DFT results

CCSD(T)//ωB97X-D3(BJ) run on gas-phase dissociative electron attachment e⁻ + C6H5Cl → Ph + Cl⁻, parent molecule: chlorobenzene (remark: not checked against measurements) finished: thermochemical threshold energy at 0 K = 0.59 eV
ωB97M-V//ωB97X-D3(BJ) run on electron-attachment-induced cleavage of vapor-phase SiFI3 into neutral SiI3 and the atomic fluorine anion (remark: not checked against measurements) finished: thermochemical threshold energy at 0 K = 2.85 eV
ωB97M-V//ωB97X-D3(BJ) run on gas-phase DI process e⁻ + Zn(O2CH)2 → 2e⁻ + Zn(O2CH)⁺ + O2CH (remark: not checked against measurements) finished: thermochemical threshold energy at 0 K = 12.80 eV
PBE0-D3(BJ)//ωB97X-D3(BJ) run on the gas-phase ion-pair formation e⁻ + Cu(OAc)2 → Cu(OAc)⁺ + OAc⁻ + e⁻ (remark: not checked against measurements) finished: thermochemical threshold energy at 0 K = 8.88 eV
PBE0-D3(BJ)//ωB97X-D3(BJ) run on gas-phase dissociative ionization e⁻ + GeH2(SMe2) → GeH(SMe2)⁺ + H + 2 e⁻ (remark: not checked against measurements) finished: thermochemical threshold energy at 0 K = 9.11 eV
r2SCAN-D4//ωB97X-D3(BJ) run on SnH2Cl⁻ + Cl dissociation channel of electron attachment to an isolated SnH2Cl2 molecule (remark: not checked against measurements) finished: thermochemical threshold energy at 0 K = 1.36 eV
r2SCAN-D4//ωB97X-D3(BJ) run on gas-phase reaction e + MnH(CO) → Mn(CO) + H⁺ + 2e (remark: not checked against measurements; a ligand is only loosely held, with no true bond) finished: thermochemical threshold energy at 0 K = 16.76 eV
ωB97M-V//ωB97X-D3(BJ) run on electron-induced dipolar dissociation of gaseous WSF2 into F⁻ and WSF⁺ (remark: not checked against measurements) finished: thermochemical threshold energy at 0 K = 11.27 eV
PBE0-D3(BJ)//ωB97X-D3(BJ) run on TaOI⁻ + O dissociation channel of electron attachment to an isolated TaO2I molecule (remark: not checked against measurements) finished: thermochemical threshold energy at 0 K = 5.04 eV
ωB97M-V//ωB97X-D3(BJ) run on gas-phase dissociative electron attachment e⁻ + SiMeF → SiMe + F⁻ (remark: not checked against measurements) finished: thermochemical threshold energy at 0 K = 3.05 eV
PBE0-D3(BJ)//ωB97X-D3(BJ) run on electron-attachment-induced cleavage of vapor-phase PHF into neutral PF and the atomic hydrogen anion (remark: not checked against measurements) finished: thermochemical threshold energy at 0 K = 2.42 eV
ωB97M-V//ωB97X-D3(BJ) run on the gas-phase ion-pair formation e⁻ + W(O)H → WO⁺ + H⁻ + e⁻ (remark: not checked against measurements) finished: thermochemical threshold energy at 0 K = 9.98 eV
ωB97M-V//ωB97X-D3(BJ) run on gas-phase dissociative ionization e⁻ + IrCp(CO)(CNMe) → IrCp(CNMe)⁺ + CO + 2 e⁻, CNMe: methyl isocyanide (remark: not checked against measurements; far from the other functionals) finished: thermochemical threshold energy at 0 K = 8.78 eV
B2GP-PLYP-D3(BJ)//ωB97X-D3(BJ) run on gas-phase dissociative electron attachment e⁻ + GeMe3(dmae) → GeMe3 + dmae⁻, dmae: 2-dimethylaminoethoxo (remark: not checked against measurements) finished: thermochemical threshold energy at 0 K = 2.32 eV
CCSD(T)//ωB97X-D3(BJ) run on Ir(NH2)⁻ + Cl dissociation channel of electron attachment to an isolated IrCl(NH2) molecule (remark: not checked against measurements; a ground state's spin is unsure; spin-contaminated) finished: thermochemical threshold energy at 0 K = 2.80 eV
B2GP-PLYP-D3(BJ)//ωB97X-D3(BJ) run on gas-phase dissociative ionization e⁻ + WOCl4(PMe3) → WOCl3(PMe3) + Cl⁺ + 2 e⁻ (remark: not checked against measurements) finished: thermochemical threshold energy at 0 K = 15.28 eV